Pt4S7Se, neutral Pt monovacancy (next to 6 S) in a sheet, simulation box of 36 atoms / BLYP (remark: doubtful) / ionization potential: 5.9 eV
rhombohedral BiSbTe3 (R3m, No. 160), isolated sheet, 2 ML / PBE+D3 (remark: doubtful) / ionization potential: 4.8 eV